Relaxed structures from a DFT study of EtSH adsorbed on bare tetragonal W2N(001), of the β-Mo2N type

They can include metastable forms and reference structures, such as a clean host or a free molecule. Learned potentials proposed many of the starting structures, and made any amorphous part.

A slab (C2H6N32SW64), relaxed in rev-vdW-DF2 with the first 48 atoms held:
105
Lattice="12.1522 0 0 0 12.1522 0 0 0 27.1107" pbc="T T F"
W 3.038 0 5.021
W 9.114 0 5.021
W 0 3.038 5.021
W 6.076 3.038 5.021
W 3.038 6.076 5.021
W 9.114 6.076 5.021
W 0 9.114 5.021
W 6.076 9.114 5.021
N 4.557 1.519 5.164
N 10.633 1.519 5.164
N 1.519 4.557 5.164
N 7.595 4.557 5.164
N 4.557 7.595 5.164
N 10.633 7.595 5.164
N 1.519 10.633 5.164
N 7.595 10.633 5.164
W 0 0 5.308
W 6.076 0 5.308
W 3.038 3.038 5.308
W 9.114 3.038 5.308
W 0 6.076 5.308
W 6.076 6.076 5.308
W 3.038 9.114 5.308
W 9.114 9.114 5.308
W 1.519 1.519 6.989
W 7.595 1.519 6.989
W 4.557 4.557 6.989
W 10.633 4.557 6.989
W 1.519 7.595 6.989
W 7.595 7.595 6.989
W 4.557 10.633 6.989
W 10.633 10.633 6.989
N 3.038 0 7.132
N 9.114 0 7.132
N 0 3.038 7.132
N 6.076 3.038 7.132
N 3.038 6.076 7.132
N 9.114 6.076 7.132
N 0 9.114 7.132
N 6.076 9.114 7.132
W 4.557 1.519 7.276
W 10.633 1.519 7.276
W 1.519 4.557 7.276
W 7.595 4.557 7.276
W 4.557 7.595 7.276
W 10.633 7.595 7.276
W 1.519 10.633 7.276
W 7.595 10.633 7.276
N 1.526 1.524 9.121
N 7.597 1.518 9.119
N 4.569 4.55 9.103
N 10.639 4.56 9.124
N 1.514 7.606 9.107
N 7.591 7.595 9.117
N 4.556 10.631 9.112
N 10.632 10.636 9.123
W 12.148 0.006 9.183
W 9.123 3.034 9.183
W 3.039 3.054 9.172
W 0.006 6.083 9.185
W 6.069 6.08 9.166
W 3.04 9.11 9.164
W 9.114 9.11 9.185
W 6.085 12.141 9.173
W 3.02 6.064 9.332
W 12.15 3.037 9.388
W 6.085 3.056 9.385
W 9.116 6.079 9.391
W 0.003 9.107 9.392
W 6.121 9.154 9.371
W 3.023 12.137 9.385
W 9.115 12.15 9.39
W 10.633 1.518 11.045
W 1.513 4.549 11.032
W 7.6 4.565 11.039
W 4.519 7.566 11.04
W 1.523 10.632 11.04
W 7.598 10.635 11.05
W 1.474 1.481 11.134
W 4.551 1.521 11.088
W 7.597 1.536 11.13
W 10.586 4.532 11.141
W 4.462 4.654 11.148
W 7.635 7.629 11.136
W 10.634 7.589 11.056
W 4.6 10.649 11.124
W 10.653 10.621 11.138
W 1.585 7.505 11.156
N 3.009 3.025 11.333
N 6.128 6.075 11.328
N 3.029 9.163 11.33
N 9.108 3.018 11.422
N 12.115 6.064 11.366
N 9.133 9.131 11.415
N 6.116 12.144 11.376
N 12.13 12.143 11.422
H 4.53 1.52 12.832
S 3.244 6.273 12.783
H 5.656 7.07 14.373
H 5.435 5.313 14.576
C 3.591 6.458 14.616
C 5.071 6.3 14.9
H 3.209 7.455 14.877
H 2.979 5.693 15.113
H 5.26 6.399 15.98

A slab (C2H6N32SW64), relaxed in vdW-DF2 with the first 48 atoms held:
105
Lattice="12.4571 0 0 0 12.4571 0 0 0 27.7911" pbc="T T F"
W 3.115 0 5.146
W 9.343 0 5.146
W 0 3.115 5.146
W 6.228 3.115 5.146
W 3.115 6.228 5.146
W 9.343 6.228 5.146
W 0 9.343 5.146
W 6.228 9.343 5.146
N 4.671 1.557 5.294
N 10.9 1.557 5.294
N 1.557 4.671 5.294
N 7.786 4.671 5.294
N 4.671 7.786 5.294
N 10.9 7.786 5.294
N 1.557 10.9 5.294
N 7.786 10.9 5.294
W 0 0 5.441
W 6.228 0 5.441
W 3.115 3.115 5.441
W 9.343 3.115 5.441
W 0 6.228 5.441
W 6.228 6.228 5.441
W 3.115 9.343 5.441
W 9.343 9.343 5.441
W 1.557 1.557 7.164
W 7.786 1.557 7.164
W 4.671 4.671 7.164
W 10.9 4.671 7.164
W 1.557 7.786 7.164
W 7.786 7.786 7.164
W 4.671 10.9 7.164
W 10.9 10.9 7.164
N 3.115 0 7.311
N 9.343 0 7.311
N 0 3.115 7.311
N 6.228 3.115 7.311
N 3.115 6.228 7.311
N 9.343 6.228 7.311
N 0 9.343 7.311
N 6.228 9.343 7.311
W 4.671 1.557 7.458
W 10.9 1.557 7.458
W 1.557 4.671 7.458
W 7.786 4.671 7.458
W 4.671 7.786 7.458
W 10.9 7.786 7.458
W 1.557 10.9 7.458
W 7.786 10.9 7.458
W 6.236 6.249 9.241
W 6.239 12.453 9.345
N 1.559 1.552 9.364
N 7.776 1.553 9.359
W 3.124 3.119 9.429
W 9.354 3.094 9.412
N 4.698 4.678 9.365
N 10.9 4.678 9.359
W 0.004 6.229 9.353
N 1.558 7.781 9.358
N 7.76 7.775 9.355
W 3.123 9.341 9.425
W 9.343 9.336 9.414
N 4.675 10.909 9.358
N 10.889 10.893 9.364
W 12.452 12.445 9.369
W 9.347 0.01 9.678
W 6.211 3.129 9.683
W 12.449 3.121 9.664
W 3.109 6.221 9.668
W 9.363 6.256 9.666
W 0.019 9.361 9.674
W 6.282 9.392 9.669
W 3.09 12.435 9.678
W 10.954 1.507 11.337
W 1.456 4.706 11.312
W 7.746 4.738 11.285
W 10.958 7.723 11.335
W 1.506 10.947 11.338
W 7.721 10.958 11.34
W 4.727 1.485 11.384
W 1.547 1.622 11.431
W 7.861 1.668 11.43
W 10.783 4.614 11.434
N 6.304 6.221 11.395
W 4.712 7.641 11.351
W 1.607 7.89 11.429
W 7.956 7.953 11.437
W 4.603 10.794 11.428
W 10.869 10.884 11.441
W 4.462 4.629 11.49
N 0.002 6.231 11.607
N 6.251 12.443 11.573
N 0.009 0.005 11.667
N 3.032 3.091 11.716
N 3.094 9.359 11.741
N 9.361 3.101 11.752
N 9.423 9.412 11.765
H 4.738 1.458 13.139
S 4.025 6.213 13.449
H 6.947 5.247 14.201
H 6.986 7.019 14.249
C 6.64 6.125 14.777
C 5.131 6.158 14.993
H 4.786 5.273 15.53
H 4.833 7.045 15.554
H 7.15 6.087 15.745
